When the barium strontium calcium oxide BaSr₂Ca₂O₅ (C2/m) is calculated with WC (remark: doubtful: it includes the strain energy of another functional's geometry), the mixing enthalpy with respect to C2/m BaSr₄O₅ and C2/m BaCa₄O₅ is 13.92 meV per atom.